Simulation summary

When alpha-GaO(OH) is calculated with hybrid DFT (HSE06), the least vertical distance from the electrons' band to the next, near its edge, in HSE06, up to 5 eV is 2.29 eV. When calcite-type GaBO3 (R-3c) is calculated with hybrid DFT (HSE06), the least vertical distance from the electrons' band to the next, near its edge, in HSE06, up to 5 eV is 2.14 eV.